With DFT (r2SCAN), we obtain for calcium orthostannate (Imma) a Ca-projected mean phonon frequency of 241 cm⁻¹, a Sn-projected mean phonon frequency of 199 cm⁻¹ and an O-projected mean phonon frequency of 410 cm⁻¹. Calculations on YScW₂N₆ (C2/c) with DFT (r2SCAN) yield an Y-projected mean phonon frequency of 176 cm⁻¹, a Sc-projected mean phonon frequency of 249 cm⁻¹, a W-projected mean phonon frequency of 200 cm⁻¹ and a N-projected mean phonon frequency of 529 cm⁻¹. Calculations on Ca₂Mg₂GeSi (P4mm) with DFT (r2SCAN) yield a mean phonon frequency of 188 cm⁻¹, a ΘD from the first moment of the phonon DOS of 360 K, a maximum phonon gap width Δω_max of 0 cm⁻¹, a zero-point energy of 34.9 meV per atom and a specific heat cv at 298 K of 0.605 kJ/(kg K). With DFT (r2SCAN), we obtain for Cr₄SnSe₈ (R-3m) a Cr-projected mean phonon frequency of 191 cm⁻¹, a Sn-projected mean phonon frequency of 87 cm⁻¹ and a Se-projected mean phonon frequency of 136 cm⁻¹. With DFT (r2SCAN), we obtain for Ag₂GeTeO₆ (R3) an Ag-projected mean phonon frequency of 80 cm⁻¹, a Ge-projected mean phonon frequency of 272 cm⁻¹, a Te-projected mean phonon frequency of 250 cm⁻¹ and an O-projected mean phonon frequency of 463 cm⁻¹. Calculations on CuCrTeO6 (P42nm) with DFT (r2SCAN) yield a Cu-projected mean phonon frequency of 235 cm⁻¹, a Cr-projected mean phonon frequency of 307 cm⁻¹, a Te-projected mean phonon frequency of 240 cm⁻¹ and an O-projected mean phonon frequency of 449 cm⁻¹. With r²SCAN+U, we obtain for cerium fluorocarbonate (P-62c) a Ce-projected mean phonon frequency of 136 cm⁻¹, a C-projected mean phonon frequency of 1011 cm⁻¹, an O-projected mean phonon frequency of 502 cm⁻¹ and a F-projected mean phonon frequency of 287 cm⁻¹. Calculations on Ag2PbGeS4 (Ama2) with DFT (r2SCAN) yield an Ag-projected mean phonon frequency of 68 cm⁻¹, a Pb-projected mean phonon frequency of 50 cm⁻¹, a Ge-projected mean phonon frequency of 206 cm⁻¹ and a S-projected mean phonon frequency of 231 cm⁻¹. With r²SCAN+rVV10, we obtain for CaZn₂Sb₂ (P-3m1) a Ca-projected mean phonon frequency of 150 cm⁻¹, a Zn-projected mean phonon frequency of 120 cm⁻¹ and a Sb-projected mean phonon frequency of 115 cm⁻¹. Calculations on BaLa2O4 (Pnma) with DFT (r2SCAN) yield a Ba-projected mean phonon frequency of 97 cm⁻¹, a La-projected mean phonon frequency of 136 cm⁻¹ and an O-projected mean phonon frequency of 298 cm⁻¹. Calculations on TiSb2 (I4/mcm) with DFT (r2SCAN) yield a Ti-projected mean phonon frequency of 223 cm⁻¹ and a Sb-projected mean phonon frequency of 118 cm⁻¹. With r²SCAN+U, we obtain for Tb₂Co(SO₄)₂(TeO₃)₂ (P-1) a Tb-projected mean phonon frequency of 133 cm⁻¹, a Co-projected mean phonon frequency of 215 cm⁻¹, a Te-projected mean phonon frequency of 187 cm⁻¹, a S-projected mean phonon frequency of 687 cm⁻¹ and an O-projected mean phonon frequency of 478 cm⁻¹.